| formula | space group | functional | computed direct band gap [eV] |
|---|---|---|---|
| orthorhombic KScZr₂O₆ | Imm2, #44 | DD-r²SCANH | 6.337 |